Compound & System & Functional & ΔHf [eV/atom] \\
\hline
4H-GaSe & two-dimensional structure, 1 ML & PBE+D4 & -0.5 \\